Y<sub>2</sub>NiRh<sub>4</sub>As<sub>3</sub> (P-4m2, tetragonal) by DFT-r2SCAN → plasma frequency 2.61 eV, Fermi-surface rms average of v<sub>F</sub> 2.94 ×10⁵ m/s, interconnect figure of merit ρλ 24.1 ×10⁻¹⁶ Ω m², smallest intraband plasma frequency 2.11 eV, maximum plasma frequency 2.83 eV, ρλ product along the best axis 21.1 ×10⁻¹⁶ Ω m²
Ba<sub>2</sub>Ag<sub>5</sub>Au<sub>12</sub> (R-3m, rhombohedral) by DFT-r2SCAN → resistivity × MFP, worst axis 26.8 ×10⁻¹⁶ Ω m²